Computed values

Compound & Space group & Theory & Result \\
\hline
trigonal AsHHgSi & P3m1 & r²SCAN+rVV10 & n-type DOS effective mass 0.73 m₀; conduction-band effective DOS at 300 K 1.5e+19 per cm³; energy of the next conduction band above the lowest one 0.69 eV; effective mass of holes 0.72 m₀; valence band DOS mass 1.3 m₀; valence band effective density of states N$_v$ at 300 K 3.6e+19 per cm³ \\
rhombohedral ordered Mg$_{1.5}$Zn$_{3.5}$Ga & R$\bar{3}$m & r2SCAN meta-GGA & real part ε$_1$ of the complex permittivity for 633 nm light -27; imaginary part of the dielectric constant at a wavelength of 633 nm 30 \\